Calculated properties

r2SCAN+rVV10 gives orthorhombic TeSe2 (space group #65) a Te 5s PDOS per atom integrated over occupied states of 2.0, a band center ε_5s − EF of occupied Te states of -10.43 eV, a Te 5p PDOS per atom integrated over occupied states of 3.7, a band center ε_5p − EF of occupied Te states of -2.66 eV, a Se 4p PDOS per atom integrated over occupied states of 4.2 and a band center ε_4p − EF of occupied Se states of -3.07 eV. r2SCAN+rVV10 predicts that monoclinic Rb2PbHg2Te4 (space group #12) has a Rb 4p PDOS per atom integrated over occupied states of 6.0, a DOS-weighted average of E − E_VBM over occupied Rb 4p states of -11.37 eV, a Pb 6s PDOS per atom integrated over occupied states of 2.0, a DOS-weighted average of E − E_VBM over occupied Pb 6s states of -7.31 eV, a Pb 6p PDOS per atom integrated over occupied states of 1.8 and a Hg 5d PDOS per atom integrated over occupied states of 10.